First-principles data

We ran GGA-PBEsol on Lu3CuO6 (P-1) (+1% uniaxial strain along [100]) and found that its lowest zone-center optical phonon frequency (negative if imaginary) is 73.66 cm⁻¹.